{"formula": "Li3Ag", "sg": "Fm-3m", "case": "+0.8% biaxial strain in the (001) plane", "xc": "MACE-MPA-0 (machine-learned potential)", "lowest zone-center optical phonon frequency (negative if imaginary) [cm-1]": 148.9}
{"formula": "Pd3Li", "sg": "Pm-3m, No. 221", "xc": "PBE", "lowest zone-center optical phonon frequency (negative if imaginary) [cm-1]": 133.9}